Calculated properties

A Ge-for-Nb substitution in tetragonal perovskite potassium niobium oxide (1-in-8 replacement) was studied in HSE06 hybrid DFT (remark: doubtful: it includes the strain energy of another functional's geometry), where its substitution energy equals 7.64 eV. Within optB88-vdW, a Ge-for-In substitution (11-fold site) in PdIn2 (No. 12) (1-in-24 replacement) (remark: doubtful: it includes the strain energy of another functional's geometry) is found to have a substitution energy of 0.38 eV. An Al-for-Si substitution in Mg3Si2 (No. 127) (1-in-16 replacement) was studied in r2SCAN meta-GGA, where its substitution energy equals 0.42 eV. Within HSE06 hybrid DFT, a Ta-for-Pt substitution in 1T-platinum ditelluride (1-in-9 replacement) (remark: doubtful: it relaxed to a cell whose proportions differ from the given one's by over 8%) is found to have a substitution energy of 1.32 eV. Within DFT (PBEsol), Mo substituting for Sr in SrCu2O3 (Cmmm) (1 in 6) is found to have a substitution energy of 4.20 eV. Within HSE06 hybrid DFT, a F-for-O substitution (site 5 of 5) in U3H2O10 (No. 2) (1-in-20 replacement) (remark: doubtful: it includes the strain energy of another functional's geometry) is found to have a substitution energy of -0.86 eV. Within DFT (PBEsol), a vanadium-for-Hf substitution in ordered Hf0.5Ti1.5Al (No. 164) (1-in-6 replacement) is found to have a substitution energy of 0.62 eV. Fe substituting for Mo (site 3 of 3) in TaMo3Se8 (Pm) (1 in 6) was studied in BEEF-vdW (remark: doubtful: it includes the strain energy of another functional's geometry), where its substitution energy equals 1.31 eV.